First-principles data

Formula	Space group	System	Functional	Remark	Substitutional energy [eV]
BaPtCu	P-6m2	Ga substituting for Pt, 1 in 8	HSE06	doubtful	0.7